{"formula": "InGaZnO4 in the amorphous phase", "case": "O atom (neighbours Zn at 1.92 Å (which has 4 O), In at 2.09 Å (5 O), In at 2.13 Å (5 O); 2.6 Å from the defect) at an O vacancy (charge +1; the missing O was bonded to 2 In, 1 Ga and 1 Zn; nearest metals In at 1.8 Å, In at 2.1 Å, Ga at 2.1 Å, Zn at 2.7 Å and In at 3.1 Å)", "xc": "DFT-r2SCAN", "remark": "not checked against measurements; a learned potential made the glass", "¹⁷O isotropic hfcc [MHz]": -81.0, "principal ¹⁷O hyperfine coupling constant of smallest magnitude [MHz]": -71.0, "principal value of A(¹⁷O) with the second-largest magnitude [MHz]": -72.0, "¹⁷O hyperfine tensor eigenvalue of greatest magnitude [MHz]": -100}